First-principles data

With DFT (r2SCAN), we obtain for the (100) surface plane of Ba3IrO7 in P4/mbm, tetragonal (3.9 Å thick) (remark: doubtful) a largest spin moment on one atom of 0.435 μB.